{"formula": "hydrogen interstitial (H_i) in low-density amorphous InGaZnO₄, density 5.53 g/cc", "xc": "r²SCAN", "remark": "a learned potential made the glass; not checked against measurements; the RPA puts such levels lower in energy", "(+1/-1) transition level standard deviation over samples (most stable site per charge, only hydride configurations in the -1 state) [eV]": 0.10}
{"formula": "oxygen vacancy (V_O) in amorphous indium gallium zinc oxide with In:Ga:Zn = 3:1:1", "xc": "r²SCAN", "remark": "a learned potential made the glass; not checked against measurements; the RPA puts such levels lower in energy; some of its traps are shallow in r2SCAN, and may ionise in a larger cell", "sample-to-sample standard deviation of the +2/0 charge-state transition level, between the ground-state sites of each charge [eV]": 0.22}